* BaPbPCl in R3m: PBEsol directionally averaged hole effective mass (harmonic mean) 1.060 m0, Voigt–Reuss–Hill shear modulus 13.34 GPa, modulus of elasticity (Hill average) 33.80 GPa, c11 56.88 GPa, c12 17.16 GPa
* YAgSeTe in R3̄m: GAM directionally averaged hole effective mass (harmonic mean) 0.670 m0